Calculated properties

We ran GFN1-xTB (tight binding) on Sn₅Ge₄Si (space group Cm, #8) (+2% uniaxial strain along [010]) and found that its energy relative to the unstrained cell is 2.023 meV/atom and its uniaxial stress, positive in tension is 1.081 GPa.
When Nb₂AsP (space group Pc, #7) (+1.5% uniaxial strain along [010], other dimensions held) is calculated with PBE, the energy relative to the unstrained cell is 4.247 meV/atom and the uniaxial stress, positive in tension is 5.541 GPa.
We ran PET-OMat-S (machine-learned potential) on WCrO₄ (space group Immm, #71) (+4.5% shear strain between [001] and [010]) (remark: doubtful: it relaxed to a cell whose proportions differ from the given one's by over 8%) and found that its energy relative to the unstrained cell is 6.954 meV/atom and its shear stress is 4.357 GPa.
When Hf₂ZrTiO₈ (space group P2, #3) (+1.6% uniaxial strain along [001], other dimensions held) is calculated with PBE, the energy relative to the unstrained cell is 1.984 meV/atom and the uniaxial stress, positive in tension is 3.300 GPa.
We ran SevenNet-l3i5 (machine-learned potential) on GeSnSi4N8 (space group P1) (+2.4% uniaxial strain along [100], other dimensions held) and found that its energy relative to the unstrained cell is 7.701 meV/atom and its uniaxial stress, positive in tension is 9.154 GPa.
When laitakarite (Bi₄Se₃) (+0.8% biaxial strain in the (0001) plane) is calculated with PET-OMAD-S+D3(BJ) (machine-learned potential), the energy relative to the unstrained cell is 0.425 meV/atom and the mean in-plane stress, positive in tension is 0.317 GPa.
When Fe2Co3Ni3 (space group P-4m2) (-3% biaxial strain in the (001) plane, other dimensions held) is calculated with PET-OMat-S (machine-learned potential), the energy relative to the unstrained cell is 18.52 meV/atom and the mean in-plane stress, positive in tension is -7.073 GPa.
When Ta₃NbO₁₀ (space group Amm2, #38) (+1.5% uniaxial strain along [100], other dimensions held) is calculated with PBEsol, the energy relative to the unstrained cell is 2.759 meV/atom and the uniaxial stress, positive in tension is 3.405 GPa.